Within PBEsol+DMFT, monoclinic Cr1 Hf5 N6 (No. 10) is found to have a largest paramagnetic-state d-shell local moment at long times of 1.972 μ_B and a maximum short-time (τ = 0) d-shell moment of 2.461 μ_B.